Computed values

Zn2SiO4-V [Imma], Bi substituting for Si, 1 in 4 by DFT-r2SCAN => lattice constant a 5.822 Å, lattice constant b 11.99 Å, lattice constant c 8.496 Å, mean distance from the doped site to its 4 nearest neighbours 2.114 Å, change in volume per atom 7.142 %
Ti<sub>2</sub>Sn [P6<sub>3</sub>/mmc], Er replacing Sn, 25% Er by DFT-PBEsol => spin polarisation near the Fermi level -21.38 %, net spin moment of the cell 2.298 μB, largest spin moment on one atom 2.498 μB
(112̄0) FeCuSb surface [R3m, #160], 6.1-Å-thick slab by DFT-HSE06 (remark: doubtful: the cells may differ in a second way, such as a distortion that only some of them made, so their differences needn't come from the stated change) => work function 4.67 eV
YNbO4 [P2/c], (010) surface, 5.4 Å film by MACE-MPA-0 (machine-learned potential) => surface energy 1.06 J/m²